We ran r²SCAN+rVV10 on ZnAt₂ (P-3m1, no. 164) and found that its E_form is -0.62 eV atom⁻¹. We ran GGA-PBEsol on CdSnSeO₆ (P312, no. 149) (remark: doubtful) and found that its orientationally averaged electronic relative permittivity εr,∞ is 4.580, its long-wavelength refractive index n∞ averaged over polarisation directions is 2.140 and its optical birefringence (extraordinary minus ordinary) is -0.136.